Calculated properties

[PBE+U] Fe7GdLu2Si2 (P63/mmc, no. 194): total magnetic moment per atom = 0.35 μ_B/atom
[DFT (r2SCAN)] Ni20B6Sn3 (Fm-3m, no. 225), under uniaxial strain of +3% in the [111] direction: total magnetic moment per atom = 0.03 μ_B/atom
[DFT (PBEsol)] FeNiB (Ima2), -2.4% uniaxial strain along [010]: total magnetic moment per atom = 0.66 μ_B/atom
[DFT (PBE)] VCaO2Se (Amm2, no. 38): total magnetic moment per atom = 0.20 μ_B/atom
[optB88-vdW] ordered Zr0.5Ti0.5Cl3 (P-31m, no. 162): total magnetic moment per atom = 0.07 μ_B/atom
[DFT (PBEsol)] WCeSr2S6 (P4/mmm, no. 123), at a pressure of 4 GPa (remark: doubtful): total magnetic moment per atom = 0.00 μ_B/atom
[DFT (PBE)] VNF (Cmmm, no. 65) (remark: not the ground state): total magnetic moment per atom = 0.33 μ_B/atom
[DFT (PBE)] CuAl2O4 (Fd-3m): total magnetic moment per atom = 0.14 μ_B/atom